* (10-11) grain boundary in ruthenium with sulfur occupying interstice 1 and replacing the host atom at the spacious site: PET-MAD (a learned potential) segregation energy normalised per defect -0.71 eV, grain-boundary energy γ_GB -1.33 J m-2, excess free volume 2.17 Å
* a Σ13(134) grain boundary in Cu with S in hole 1: r2SCAN (relaxing) segregation energy normalised per defect -0.782 eV, grain-boundary energy γ_GB 0.562 J m-2, excess free volume 0.695 Å, RA 0.5875 fΩ m²
* model 2 of the Σ5(210) boundary in copper doped with carbon at interstitial position 1: PET-MAD (a learned potential) segregation energy normalised per defect -0.77 eV, grain-boundary energy γ_GB 0.626 J m-2, excess free volume 0.351 Å